First-principles data

NdScSn (space group #139) / r2SCAN (remark: 4f moments left out) / magnetization M: 0.33 μ_B/atom
Bi2CoO6 (space group P321) / r2SCAN (remark: the magnetic order is undecided) / magnetization M: 0.02 μ_B/atom